Calculated properties

HSE06 predicts that intermetallic MnCo7 (Fm-3m) has a magnetization M of 2.02 μB/atom.